Sr2Pd [#139] | hybrid DFT (HSE06) | C13 9.01 GPa | C33 37.50 GPa | C44 8.77 GPa | Poisson's ratio (Voigt–Reuss–Hill average) 0.275 | polycrystalline longitudinal sound velocity 2.936 km s⁻¹ | transverse elastic wave velocity in the polycrystal 1.636 km s⁻¹
ordered InP0.8Sb0.2 [#119] | HSE12 | computed minimum direct band gap 0.962 eV
Ru2Ir [#187] | HISS | mean density of states in a window of roughly ±0.2 eV centred on E_F 0.585 states/eV per atom
In2Te5(I) [Cc] | BEEF-vdW | orientationally averaged effective hole mass (harmonic average) 1.018 mₑ